Formula & Case & Method & Remark & Initial-state O 1s core-level shift (CLS) from the mean O binding energy in the defect-free film [eV] & O 1s binding energy shift in the initial-state approximation, relative to the same atom without the defect [eV] \\
\hline
In-Ga-Zn oxide (amorphous, 4:2:3 metal atomic ratio) & O atom (neighbours In at 2.09 Å (which has 6 O), In at 2.10 Å (5 O), In at 2.22 Å (5 O); 2.62 Å from the defect) at an O vacancy holding one H (charge -1; as H on metal; the missing O was bonded to 3 In and 1 Zn; nearest metals In at 2.0 Å, In at 2.0 Å, Zn at 2.3 Å, In at 2.7 Å and Zn at 3.2 Å) & DFT (r2SCAN) & not checked against measurements; a learned potential made the glass; it may ionize in a larger cell; metals trap two of the electrons, and in HSE06 such forms are almost never as stable as charge +1; without the cell's charged background, about 0.2 eV higher per unit of positive charge; with the core hole its sign may differ & -0.88 & -0.50 \\